Formula, Space group, Theory, Remark, Top optical phonon [cm-1]
LiLaC2N4, "I4/mcm, #140", r2SCAN meta-GGA, without LO-TO splitting, 2070
Ta2SrO6, "P6_3/mcm, #193", r2SCAN meta-GGA, without LO-TO splitting, 768
Hg2As3Cl, "C2/c, #15", r²SCAN+rVV10, without LO-TO splitting, 265
AlSbO3, "R-3, #148", r²SCAN+rVV10, without LO-TO splitting, 785